Computed values

With HSE06+D3(BJ)//r2SCAN+rVV10, we obtain for a single Cu_ad on bare, dimerized Si(100) (buckled, p(2×2)) (no chemical reaction with the support) (remark: the same calculation in r2SCAN+rVV10 missed its lab check; the program warned about an electronic state) an energy required to remove the adatom from the surface to vacuum as a free atom of 2.86 eV.